First-principles data

## wz-AlN:Sr,Ti with 12.5% Sr and 12.5% Ti as percentages of all cation sites, zero external stress, random alloy modelled by one Al36Sr6Ti6N48 SQS, no domain walls
DFT (PBEsol) results
remark: the same calculation in r2SCAN+rVV10 missed its lab check
piezoelectric constant d33: 8.0 pm/V
piezoelectric constant d31: -3.3 pm/V
piezoelectric constant d15: -4.5 pm/V
piezoelectric constant d33,f of a clamped film (along c): 5.31 pm/V

## Cl-decorated O vacancy near the interface of amorphous HfO2 on amorphous In2O3, 1.0 Å from interface 1 on the amorphous HfO2 side
HISS results
remark: one site in one model; not checked against measurements
binding energy (positive if bound) relative to a free Cl atom (charge +1 before and after): 4.43 eV

## MgZn2-type Ru2Zr, geometry optimized at the r²SCAN level
r2SCAN meta-GGA results
mean Fermi velocity: 2.53 ×10⁵ m/s

## free-standing (101) slab of polar orthorhombic (Pca21) Hf0.5Zr0.5O2 with 12 cation layers, c-axis polarization, alternating hafnium and zirconium planes, uncovered surfaces
r²SCAN on r²SCAN+rVV10 geometries results
remark: not checked against measurements; it may have no barrier to the lower form; only metastable
vacuum level at the polarization's positive face minus that at its negative face: -3.37 eV

## gaseous Cu(hfac), name: (hexafluoroacetylacetonato)copper
ωB97X-D3(BJ) results
zero-point energy: 1.845 eV

## IrTe2 (iridium ditelluride) (space group #164), geometry optimized at the r²SCAN level
HSE06 + Boltzmann transport with a constant mean free path results
remark: not checked against measurements; without dispersion, so weakly bound layers or chains may lie too far apart
transverse orbital magnetoresistance Δρ/ρ (averaged over three axes, with field times mean free path at 100 T nm): 0.72 %
transverse orbital magnetoresistance Δρ/ρ (averaged over three axes, with field times mean free path at 1000 T nm): 24 %
longitudinal orbital magnetoresistance Δρ/ρ (averaged over three axes, with field times mean free path at 100 T nm): 0.58 %
longitudinal orbital magnetoresistance Δρ/ρ (averaged over three axes, with field times mean free path at 1000 T nm): 26 %

## NH3 adsorbed on Mo/N-terminated β-Mo2N(001)
r²SCAN+rVV10//rev-vdW-DF2 results
remark: the same calculation in rev-vdW-DF2 missed its lab check on binding energies; the program warned about an electronic state
harmonic free energy of adsorption at 10 Pa (200 °C): -0.23 eV
harmonic free energy of adsorption at 10 Pa (300 °C): -0.01 eV
harmonic free energy of adsorption at 10 Pa (400 °C): 0.20 eV

## Si(100)(2×1)-Br, one Br atop each dimer atom, etch step (*Si)SiBr3 → *SiBr + SiBr2(g) (SiBr2 leaving; once the site has reacted with 2 HBr), surface unit cell of 1.18 nm²
transition-state theory on HSE06-D3(BJ)//r²SCAN+rVV10 with a ωB97M-V cluster correction results
remark: r2SCAN+rVV10 missed its lab check on barriers; includes the strain of a crowded layer
log10 of the rate constant of crossing the barrier in s⁻¹ (25 °C): -9.6
log10 of the rate constant of crossing the barrier in s⁻¹ (250 °C): 0.3
log10 of the rate constant of crossing the barrier in s⁻¹ (600 °C): 5.6